LaScS₂ (R3̄m) by SOGGA -> density of states within about 0.2 eV of the Fermi level 0.510 states/eV per atom, mean Fermi velocity 5.801 10⁵ m/s, Drude plasma energy (mean over directions) 5.270 eV, Drude plasma energy (in the basal plane) 5.094 eV, Drude plasma energy (along c) 5.605 eV, resistivity times mean free path, ρλ (mean over directions) 12.90 10⁻¹⁶ Ω m²
BSe (P6₃/mmc) by r²SCAN+rVV10 -> density of states within about 0.2 eV of the Fermi level 0.174 states/eV per atom, mean Fermi velocity 11.20 10⁵ m/s, energy relative to the R-3m structure 1274 meV/atom
Ru₃Ga (I4/mmm) by LAK -> density of states within about 0.2 eV of the Fermi level 1.067 states/eV per atom, mean Fermi velocity 3.819 10⁵ m/s
TiPtZnIn (F4̄3m) by optB88-vdW (remark: doubtful: the average over energy may be far from the value at the Fermi level itself, and can even change the other way) -> density of states within about 0.2 eV of the Fermi level 0.594 states/eV per atom
V₂InN (P6₃/mmc), on the lattice of Ti2InN by DFT-HSE06 -> density of states within about 0.2 eV of the Fermi level 0.628 states/eV per atom
ordered Sn₀.₅Ge₀.₅ (Pmma) by optB88-vdW -> density of states within about 0.2 eV of the Fermi level 0.123 states/eV per atom
Zr2Ru3Si (R-3m) by PBEsol+SOC -> density of states within about 0.2 eV of the Fermi level 0.984 states/eV per atom
Rh₂ZnIn (P4/mmm), +2% biaxial strain in the (110) plane, other dimensions held by SCAN -> density of states within about 0.2 eV of the Fermi level 0.326 states/eV per atom, mean Fermi velocity 6.290 10⁵ m/s
HfTaV₄ (F4̄3m) by DFT-r2SCAN -> density of states within about 0.2 eV of the Fermi level 1.941 states/eV per atom
RuRhCdSn (F4̄3m) by DFT (LDA) -> density of states within about 0.2 eV of the Fermi level 0.361 states/eV per atom, mean Fermi velocity 6.423 10⁵ m/s
LiCu₃ (Pm3̄m) by HSEsol -> density of states within about 0.2 eV of the Fermi level 0.293 states/eV per atom
Ti₂S (P3̄m1) by DFT (LDA) -> density of states within about 0.2 eV of the Fermi level 0.574 states/eV per atom, mean Fermi velocity 2.291 10⁵ m/s
Co₂NbSi₂ (I4/mmm), +0.8% biaxial strain in the (100) plane by DFT-PBEsol -> density of states within about 0.2 eV of the Fermi level 0.496 states/eV per atom, energy relative to the unstrained cell 1.891 meV/atom, mean in-plane stress, positive in tension 3.027 GPa
ordered Ta₀.₅Nb₁.₅CAs (P3m1) by r²SCAN+SOC -> density of states within about 0.2 eV of the Fermi level 0.324 states/eV per atom
NiAu₂Si (I4/mmm) by DFT-HSE06 -> density of states within about 0.2 eV of the Fermi level 0.346 states/eV per atom, mean Fermi velocity 8.496 10⁵ m/s
YPtGe₃ (I4mm) by DFT-r2SCAN -> density of states within about 0.2 eV of the Fermi level 0.260 states/eV per atom, Drude plasma energy (mean over directions) 4.780 eV, Drude plasma energy (in the basal plane) 5.464 eV, Drude plasma energy (along c) 2.972 eV, resistivity times mean free path, ρλ (mean over directions) 19.59 10⁻¹⁶ Ω m², resistivity times mean free path, ρλ (in the basal plane) 15.40 10⁻¹⁶ Ω m²
LiMgLaPd₂ (I4̄m2), +1.6% uniaxial strain along [100], other dimensions held by DFT-PBEsol -> density of states within about 0.2 eV of the Fermi level 0.487 states/eV per atom, energy relative to the unstrained cell 1.471 meV/atom, uniaxial stress, positive in tension 1.479 GPa
cubic perovskite BaNbO₃ by DFT-r2SCAN -> density of states within about 0.2 eV of the Fermi level 0.254 states/eV per atom, Drude plasma energy (mean over directions) 4.671 eV, resistivity times mean free path, ρλ (mean over directions) 15.26 10⁻¹⁶ Ω m²
Nb₅Ru (P4/mmm), -0.8% uniaxial strain along [100] by DFT-r2SCAN -> density of states within about 0.2 eV of the Fermi level 0.757 states/eV per atom, energy relative to the unstrained cell 0.550 meV/atom, uniaxial stress, positive in tension -1.401 GPa
Ti₃Fe₂Ga₃ (P6̄2m) by r²SCAN+rVV10 -> density of states within about 0.2 eV of the Fermi level 0.719 states/eV per atom
ordered Mn₂Ga₀.₅Al₀.₅ (Cmmm), -1.2% biaxial strain in the (001) plane by vdW-DF-C09 -> density of states within about 0.2 eV of the Fermi level 0.985 states/eV per atom
Ti₂PdAu (Fm3̄m), on the lattice of Sc2PdAu by LDA (VWN) -> density of states within about 0.2 eV of the Fermi level 1.918 states/eV per atom, mean Fermi velocity 2.344 10⁵ m/s, spin polarisation near the Fermi level 9.62 %, largest spin moment on one atom 0.164 μB
Zr₂Ni₂Sn (Cmmm), -0.75% biaxial strain in the (010) plane by DFT-r2SCAN -> density of states within about 0.2 eV of the Fermi level 0.563 states/eV per atom, energy relative to the unstrained cell 1.484 meV/atom, mean in-plane stress, positive in tension -1.822 GPa
TiPtIn (P6₃/mmc) by DFT-r2SCAN -> density of states within about 0.2 eV of the Fermi level 0.629 states/eV per atom, Drude plasma energy (mean over directions) 5.076 eV, Drude plasma energy (in the basal plane) 3.441 eV, Drude plasma energy (along c) 7.323 eV, resistivity times mean free path, ρλ (mean over directions) 10.52 10⁻¹⁶ Ω m², resistivity times mean free path, ρλ (in the basal plane) 21.30 10⁻¹⁶ Ω m²